| compound | space group | method | G-modulus [GPa] | Young's modulus [GPa] |
|---|---|---|---|---|
| Ag₂CuPS₄ | I4̄, No. 82 | r²SCAN | 14 | 38 |